Calculated properties

We ran r²SCAN on β-quartz-type aluminium orthophosphate ((0001) biaxial strain, ε_∥ = +2%, ε_⊥ = 0) and found that its mean distance to the nearest neighbour is 1.567 Å, its shortest distance from Al to its first shell of neighbours is 1.753 Å and its longest distance from Al to its first shell of neighbours is 1.753 Å.

When BiAs2GaSe2Te4 (Pm) (using the BiAs2SbSe2Te4 cell parameters) is calculated with r2SCAN+rVV10, the mean distance to the nearest neighbour is 2.744 Å and the mean distance from the Ga site to its 6 nearest neighbours is 2.954 Å.